Compound; Space group; System; Method; Remark; Result
CrB-type YbSi; -; (001) facet, 3.8 Å film; DFT (PBEsol); doubtful; surface energy 1.08 J/m2
lead-tin yellow type I (Pb2SnO4); P4_2/mbc; -; DFT (PBEsol); -; "calculated widest band gap in the vicinity of the Fermi level 1.977 eV; calculated gap between the highest occupied and lowest unoccupied levels 1.977 eV"
chalcopyrite AgGaTe2; -; -; SevenNet-l3i5 (machine-learned potential); -; "Hill shear modulus 12.82 GPa; Young's modulus (Voigt–Reuss–Hill average) 34.58 GPa; C11 49.99 GPa; C12 32.32 GPa; C13 32.89 GPa; C33 47.51 GPa"
TaGeSi; P3_212; (0001) facet, 6.6 Å film; PET-OMat-S (machine-learned potential); -; surface energy 1.70 J/m2